First-principles data

Formula	Case	Method	Remark	Result
β-Si3N4(0001) with a density of 6.0 nm⁻² F and 6.0 nm⁻² NH	one impact of a neutral 25 eV Ar atom, normal-incidence trajectory, lateral offset 0.15 Å from H (0.7 Å above top) and 0.52 Å from N (0.2 Å below top), T = 0 K	r2SCAN molecular dynamics	one trajectory, not a mean	nearest approach of the impinging particle to any fluorine atom 2.42 Å; nearest approach of the impinging particle to any hydrogen atom 1.29 Å; nearest approach of the impinging particle to any nitrogen atom 1.86 Å; nearest approach of the impinging particle to any silicon atom 2.42 Å; peak recoil kinetic energy of any single Si atom in the slab 1.78 eV; peak recoil kinetic energy of any single N atom in the slab 4.61 eV
gas-phase protolysis Pt(MeCp)(CH3)(NH2)2 + NH3 → Pt(MeCp)(NH2)3 + CH4	-	ωB97X-D3(BJ)	-	ΔS‡ (298 K, 1 bar, singlet path, vs. separated reactants) -158.2 J/(mol K); ΔZPVE from the separated reactants to the singlet TS -4.2 kJ mol⁻¹